Mo2SnPb3 in Fmm2 was studied in DFT-HSE06, where its ΔEf equals 0.3 eV per atom. Within mTASK, CsRbZn2P2 (cesium rubidium zinc phosphide) in P-3m1 is found to have a CBM effective mass of 0.44 m₀. K2SnH6 (potassium tin hydride) in P-3m1 was studied in DFT-PBEsol, where its calculated Eg equals 0.7 eV. paramontroseite VO2 in Pnma (biaxially strained by +1.2% in the (010) plane) was studied in DFT-HSE06 (remark: doubtful), where its calculated Eg equals 1.2 eV. Experimentally, unstrained VO2 (monoclinic M1, P21/c) has an optical gap of 0.6 eV. Mg2ZnCdSe4 in Cm was studied in DFT-r2SCAN, where its mean electronic dielectric constant ε∞ equals 5.203 and its polarization-averaged long-wavelength refractive index equals 2.281. Ba3SrSn2S8 (barium strontium tin sulfide) in C2 was studied in MACE-MPA-0 (machine-learned potential), where its average volume per atom equals 30 Å³ per atom. Within DFT-PBEsol, Y2InSbO7 in Ama2 is found to have a bulk modulus B of 163 GPa. the Sr-Y-Ag-Au compound SrY2Ag2Au in I4mm was studied in HISS, where its average volume per atom equals 26 Å³ per atom. Within RS-DDH, Tl3NbO4 in Imm2 is found to have a calculated Eg (direct) of 4.264 eV. Within r2SCAN0, CdI2-type SiS2 (+1% [11-20] uniaxial strain, lateral dimensions fixed) is found to have a calculated Eg of 3.1 eV. chalcopyrite ZnSnAs2 in I-42d was studied in DFT (LDA), where its lowest optical phonon frequency at Γ (imaginary shown as negative) equals 60.99 1/cm. Within DFT-HSE06, Y2VPt3 in R-3m is found to have a net magnetic moment μ of 0.5 Bohr magnetons per atom. the Ca-Cu-Zn compound Ca4CuZn in P4/mmm (fixed Ca4AuZn cell) was studied in MS2, where its calculated Eg equals 0.0 eV. Zr2Nb2Pd in I4/mmm was studied in BLYP, where its ΔEf equals -0.3 eV per atom. Ga2B5N6P in R3m was studied in MS-B86bl, where its ΔEf equals -0.4 eV per atom. Within HSE06+D3, orthorhombic Sb2Se3 is found to have a longest Sb bond length in the first coordination shell of 2.972 angstrom. Within DFT-r2SCAN, Ga2Al2BAs5 in R3m is found to have a lattice parameter along the a axis of 3.900 angstrom, a lattice constant c of 47.96 angstrom, a ρ_calc of 4.565 g/cm³ and an average distance from each atom to its closest neighbor of 2.336 angstrom. Mg2GeO4 in Imma was studied in DFT-PBEsol, where its static dielectric constant ε0 equals 10. the Co-Mn-Ni compound CoMn3Ni4 in P4/mmm (+0.8% [110] uniaxial strain) was studied in DFT-PBEsol (remark: not the ground state; without LO-TO splitting), where its highest-frequency Γ mode without LO–TO splitting equals 285 1/cm. Within DFT-HSE06, CuAl5 in P-62m is found to have a calculated Eg of 0.0 eV. Within RS-DDH+SOC, Mg3HgTe4 in P-43m is found to have a calculated Eg (direct) of 1.882 eV. Within DFT-PBEsol, Lu2AuCuGe2 (lutetium gold copper germanide) in P3m1 is found to have a N(E) within ~0.2 eV of EF of 0.159 states/eV per atom, a polycrystalline shear modulus in the Voigt-Reuss-Hill approximation of 59.43 GPa, a VRH Young's modulus of 150.6 GPa, an elastic tensor component C11 of 197.5 GPa, an elastic tensor component C12 of 98.28 GPa and an elastic tensor component C13 of 60.83 GPa. Within DFT-PBEsol, BaAl2S4 in I422 is found to have a polycrystalline shear modulus in the Voigt-Reuss-Hill approximation of 21.21 GPa, a VRH Young's modulus of 53.31 GPa, an elastic tensor component C11 of 59.15 GPa, an elastic tensor component C12 of 18.87 GPa and an elastic tensor component C13 of 19.13 GPa. the Ta-Mo compound Ta5Mo in Cmmm was studied in HISS, where its lowest optical phonon frequency at Γ (imaginary shown as negative) equals 93.92 1/cm.